the reaction Si3H8* → SiH3SiH2* + SiH3* on Si-terminated tetragonal WSi2(112) precovered with 9.6 CO per nm², 1.24 nm² cell
functional: harmonic transition-state theory on r²SCAN+rVV10//rev-vdW-DF2
remark: the same calculation in rev-vdW-DF2 missed its lab check on clean surfaces' barriers; the layer has a lower arrangement that the search missed; the surface itself rearranges; counts from the reactant's rearranged layer; the search may have missed a lower arrangement of the layer; may include a further rebuilding of the surface; the layer is metastable; a lower path may have been missed; no saddle, and the path may rise further
log10 of the reaction probability per collision from the gas (300 °C, if the layer doesn't block it): -25.2